formula	symmetry	system	theory	remark	result
ScZrCoGe$_{2}$	C2/m, monoclinic	neutral cobalt antisite on the scandium site, pure-element reservoirs, 30-atom supercell	r2SCAN+rVV10	doubtful: it includes the strain energy of another functional's geometry	E$_{form}$ 3.06 eV
(11$\bar{2}$0)-oriented HfCo$_{2}$P$_{2}$ surface	P$\bar{3}$m1, trigonal	slab thickness = 12.7 Å	r2SCAN	-	avg. NN distance r$_{NN}$ 2.239 angstrom; slab thickness between the outermost nuclei 11.13 angstrom; shortest interatomic distance 2.095 angstrom
Y$_{6}$FeIn$_{2}$	P$\bar{6}$2m, hexagonal	neutral missing yttrium atom (14-fold site), calculated in a cell of 27 atoms	PBEsol	-	average DOS within approximately ±0.4 eV of the Fermi level 1.206 states/eV per atom; spin polarization around the Fermi energy -4.34 %; net spin magnetic moment per cell 0.721 μB; maximum spin magnetic moment on a single atom 1.754 μB
Sc$_{2}$Pd$_{2}$Ag	P4/mbm, tetragonal	-	SOGGA	doubtful: it includes the strain energy of another functional's geometry	E$_{form}$ -0.64 eV atom⁻¹